DFT results

At the GGA-PBE level, a 2D sheet of VPbPCl (remark: doubtful) shows a density of states N(E) averaged over approximately E$_{F}$ ± 0.2 eV of 0.342 states/eV per atom.
At the GGA-PBE level, RuCoNi$_{2}$Si$_{8}$ (P2/m) ((001) in-plane biaxial strain of +2.4%) shows an atomic volume of 14.1 Å^3/atom.
At the vdW-DF-C09 level, BAlSb$_{2}$ (R3m) shows a density of states N(E) averaged over approximately E$_{F}$ ± 0.2 eV of 0.038 states/eV per atom.
At the r²SCAN level, WTeMo$_{2}$O$_{12}$ (P4) ((100) in-plane biaxial strain of -2.25%) shows a calculated direct band gap of 1.117 eV.
According to GGA-PBEsol, La$_{2}$CoHfO$_{6}$ (P4/mmm) has an atomic volume of 12.4 Å^3/atom.
At the GGA-PBE level, CuGaSi (P4/nmm) shows a density of states N(E) averaged over approximately E$_{F}$ ± 0.2 eV of 0.285 states/eV per atom.
At the PET-OMat-S (machine-learned potential) level, Ga4 S2 Se1 Te1 (No. 6) shows a formation energy of -0.46 eV/atom.
According to r²SCAN, InGaP$_{2}$ (P$\bar{4}$m2) has a formation energy of -0.42 eV/atom.